Calculated properties

homogeneous gas reaction in which RhCl(PF₃)₂ and SiH₂I₂ swap ligands to yield RhI(PF₃)₂ and SiH₂ClI
functional: PW6B95-D3(BJ)//ωB97X-D3(BJ)
remark: not checked against measurements
reaction enthalpy at 298 K: -48.6 kJ/mol

bare GaN(101̄0), reaction GeH4(g) → GeH3* + H* (dissociative adsorption; GeH3 goes to the N atom and H to the Ga atom) at two top atoms that face each other across a trough (bare Ga and bare N), 1.32 nm² cell
functional: ωB97M-V//r2SCAN+rVV10
remark: r2SCAN+rVV10 missed its lab check on barriers
activation barrier (from the adsorbed state): 0.39 eV
transition-state energy (relative to the separated reactants): -0.08 eV
reverse barrier: 1.36 eV

amorphous In-Ga-Zn oxide (In:Ga:Zn = 1:3:2), O atom (bonded to 2 In and 2 Zn; 3.60 Å from the defect) at interstitial H (charge +1; as a hydroxyl; nearest metals Zn at 2.4 Å, In at 2.5 Å, Zn at 2.6 Å, Ga at 2.8 Å and Zn at 3.5 Å)
functional: DFT-r2SCAN
remark: such values missed their lab check; a learned potential made the glass
quadrupole coupling C_Q of ¹⁷O: -1.74 MHz
field-gradient asymmetry η: 0.27

IGZO (ZnInGaO₄) in R3m, rhombohedral, Pt_In defect, ordered model, charge +1, no free-carrier scattering, 1e20 defects/cm³
functional: PBEsol (partly with r2SCAN force constants) + T-matrix and Boltzmann transport
remark: the same calculation in r2SCAN missed its lab check on dopants that give free carriers; the defect's scattering is probably a little low; the real, disordered material conducts heat much less well
mean phonon-defect scattering rate from the force-constant change alone (0.5 THz): 0.012 ns⁻¹
mean phonon-defect scattering rate from the force-constant change alone (1 THz): 0.18 ns⁻¹
mean phonon-defect scattering rate from the force-constant change alone (1.5 THz): 0.99 ns⁻¹

extra Ge atom in methyl-doped organosilicate glass (SiCOH) at one CH3 to three Si, charge +1, mean over cells' lowest sites
functional: DFT-r2SCAN
remark: the glass is a bond-switching model
Bader charge of Ge: 0.78 e
net spin moment: 1 μB

non-polar orthorhombic (Pbcn) Hf0.75Zr0.25O2 with Ti on 3.12% of the cation sites, stress-free, one quasi-random Hf23Zr8TiO64 cell
functional: r2SCAN+rVV10
volume per cation site: 36.37 Å³

VN in P-6m2, Mn migration by the vacancy mechanism, on N's site, paired with a vacancy of N
functional: DFT-r2SCAN
remark: not checked against measurements; a lower path may be missing; activation energies built on it missed their lab check
migration barrier (within the (001) plane): 3.33 eV
upper bound on the migration barrier (in all three dimensions): 4.11 eV
top of the highest hop in which the guest moves (above the lowest guest-vacancy pair): 1.69 eV

hydroxylated wurtzite ZnO (101̄0) with terminal OH, bridging OH and H₂O densities of 3.0, 3.0 and 3.0 nm⁻² respectively, reaction O-H* + InMe3 → O-InMe2* + CH4 (first ligand exchange), 1.34 nm² cell
functional: RPBE//r2SCAN+rVV10
remark: not checked against measurements
reaction energy (from the separated reactants to the separated products): -1.36 eV
reaction energy (from the separated reactants to the adsorbed products, before desorption): -1.17 eV
desorption energy of the gaseous product: -0.19 eV